Computed values

[DFT-LDA] Zn₃CuO (Pm3̄m, No. 221), using the Ni₃CuO cell parameters: density of states within about 0.2 eV of the Fermi level = 0.228 states/eV per atom